- m-zirconium oxide, (010) facet, 5.2 Å thick layer: DFT (PBE) mean NN distance 1.982 angstrom, film thickness measured between the outermost atomic centers 4.152 angstrom, minimum interatomic distance 1.937 angstrom
- PtPd2Hg [C2/m], (010) surface, 7.3 Å film: vdW-DF-C09 (remark: doubtful: it includes the strain energy of another functional's geometry) surface energy γ 2.01 J/m²
- monoclinic sodium hydroxide [#11], (010) facet, 5.1 Å thick layer: DFT (PBEsol) calculated VBM–CBM gap 2.54 eV
- monoclinic GaInO$_3$, (100) facet, 19.4 Å thick layer: HSE06@PBE (remark: doubtful: differences from other cells or methods may come from unequal k-meshes, smearings or other settings) calculated minimum vertical band gap 3.097 eV; vs experimental value: bulk GaInO3 (β-Ga2O3 type, C2/m): band gap 3.3 eV (approximate)
- rock-salt sodium fluoride: DFT (r2SCAN) max. Γ phonon freq. (computed cell) 297.9 cm⁻¹
- Ru3IrO8 [Pmmm]: DFT (PBE) length of lattice vector a 3.142 angstrom, length of lattice vector b 6.400 angstrom, cell length c 6.401 angstrom
- Fe4Si3Ge [R3], neutral Fe-on-Si antisite, 32-atom cell, from the pure elements: DFT (r2SCAN) (remark: doubtful: the cells may be in different spin or electronic states, so their differences needn't come from the stated change) defect formation energy 0.37 eV
- monoclinic ordered Ga$_{1.5}$Al$_{0.5}$O$_3$ [#8]: DFT (PBEsol) length of lattice vector a 12.20 angstrom, length of lattice vector b 3.025 angstrom, cell length c 5.768 angstrom, ρ 5.333 g cm⁻³, mean NN distance 1.836 angstrom, conventional unit-cell parameter β 103.6 deg
- trigonal ordered Mg$_{0.5}$Zn$_{0.5}$Te [#156]: DFT (PBEsol) length of lattice vector a 4.400 angstrom, cell length c 7.302 angstrom
- TiSi$_2$ (titanium disilicide), (001) slab, about 7 Å thick, with tin in place of the outermost silicon: DFT (PBE) work function 4.05 eV
- LiBeBO3 [P-1], (010) surface, 4.0 Å film: DFT (PBEsol) ionization potential (IP) 5.91 eV
- hexagonal RbMgCl$_3$ (rubidium magnesium chloride) [#194]: PBE+D3(BJ) enthalpy of formation -2.08 eV atom⁻¹